Calculated properties

formula & space group & case & theory & remark & CBM effective mass [m_e] \\
\hline
Cd$_3$Al$_2$GaBi$_3$Te$_3$ & Cm & - & HISS & - & 0.03 \\
ordered Mg$_{0.25}$Cd$_{0.75}$Se$_{0.25}$Te$_{0.75}$ & P3m1 & - & r2SCAN+D4 & - & 0.14 \\
ordered Ga$_{0.2}$Al$_{0.8}$N & I4/m & - & vdW-DF3-opt2 & - & 0.47 \\
NaSnF$_2$Br & P2$_1$/m & - & DFT-PBEsol & doubtful & 0.64 \\
GaSc$_2$N$_3$ & Imm2 & - & DFT-PBEsol & doubtful: it relaxed to a cell whose proportions differ from the given one's by over 8% & 0.69 \\
ScInAl$_4$N$_6$ & Cm & - & DFT (LDA) & - & 0.30 \\
CsKTeSe & P3m1 & - & DFT (LDA) & - & 0.25 \\
Mg2HgZnSe4 & I-4 & - & DFT-PBEsol & - & 0.12 \\
TaMoReS$_6$ & Cm & - & BEEF-vdW & - & 1.01 \\
Cu$_2$SiS$_2$Se & Imm2 & - & mBEEF & - & 0.36 \\
NaBTiO$_4$ & I$\bar{4}$ & - & DFT-r2SCAN & doubtful & 4.55 \\
LiScI4 & C2/m & sheet, 1 layer & rVV10 & doubtful & 0.82 \\
FrAgSnCl$_4$F$_2$ & C2 & - & SOGGA & - & 0.72 \\
ordered Zr$_{0.6}$Ti$_{0.4}$S$_2$ & C2/m & freestanding sheet, layer count 2 & r2SCAN+D3(BJ) & doubtful & 0.75 \\
MgI$_2$ & R$\bar{3}$m & freestanding sheet, 1-layer-thick film & MS1 & - & 0.40 \\
Ca2MoWO8 & P2/c & - & DFT-PBEsol & - & 3.25 \\
BaSrCa$_2$Sb$_2$O & I4mm & - & DFT-r2SCAN & - & 0.21 \\
BaBi$_2$O$_4$ & R$\bar{3}$m & - & HISS & - & 1.67 \\
AsSeCl & P6$_3$mc & - & rVV10 & - & 0.32 \\
Ba$_2$AuP & Fm$\bar{3}$m & - & DFT (LDA) & - & 0.11 \\
HfZrTi2S8 & C2/m & sheet, 1 layer & HISS & doubtful & 0.48 \\
ringwoodite (Mg$_2$SiO$_4$) & - & - & DFT-HSE06 & - & 0.39 \\
ordered Hf$_{0.25}$Zr$_{0.75}$S$_2$ & P2/m & freestanding sheet, layer count 2 & rVV10 & doubtful & 0.53 \\
Y$_2$CBr$_2$ & R$\bar{3}$m & freestanding sheet, layer count 2 & optB88-vdW & - & 0.34 \\